Computed values

According to ωB97M-V//ωB97X-D3(BJ), the gas-phase dissociation SiMe(OMe)2⁺ → SiMe(OMe)⁺ + OCH3 (remark: not checked against measurements) has a dissociation energy D_0 of 5.26 eV.

At the ωB97M-V//ωB97X-D3(BJ) level, the gas-phase dissociation PGMEA⁺ (rearranged) → CH3OCH2CH(O)CH3 + CH3CO⁺ (parent molecule: 1-methoxy-2-propyl acetate) (remark: not checked against measurements) shows a dissociation energy D_0 of 2.84 eV.